DFT results

crystal	space group	method	bulk modulus B [GPa]
Y7Te	Cmcm	r²SCAN	46